Computed values

Calculations on substitutional sodium on the tin site in rutile tin dioxide (P4_2/mnm) with DD-RSH-CAM yield a zero-phonon line for hole capture in charge state -1 of 2.27 eV, a relaxation energy for hole capture in charge state -1 of 1.23 eV, an average vibrational quantum for hole capture by a center of charge -1 of 62 meV, a S (Huang–Rhys, lower bound) for h⁺ capture at q = -1 of 19.7, a ΔE_b (classical, nonradiative hole capture, q = -1) of 0.22 eV and a peak emission energy E_em for hole capture at charge -1 (if radiative) of 1.04 eV.
Calculations on the gas-phase dissociation MnCp(CO)2(OH2) → Mn(CO)2(OH2) + Cp with ωB97M-V//ωB97X-D3(BJ) (remark: not checked against measurements; the double hybrid and the other functionals disagree; spin-contaminated) yield a BDE at 0 K of 3.82 eV.
Calculations on F at the Σ3 (111)[1-10] symmetric tilt grain boundary (coherent twin) in fcc Ir (substituting for Ir, 3.12 solute atoms per nm²) with r²SCAN + Landauer transport (remark: this method missed its lab check on pure metals' clean boundaries; may not be converged) yield an additional specific resistance due to the solute of 0.28 fΩ m², an area-specific resistance of 0.378 fΩ m², an average electron reflection coefficient of 41.7 % and a specific Landauer conductance (per unit area) of 1.102 ×10¹⁵ S/m².
With DD-PBE0, we obtain for Zr substituting for Hf at the (-111) twin boundary in monoclinic HfO2 (charge 0, one solute atom per 1.32 nm²) (remark: not checked against measurements) a Rice-Wang embrittlement energy per solute atom, signed negative for embrittlers and positive for cohesion enhancers, solute not redistributed after cleavage of 0.05 eV.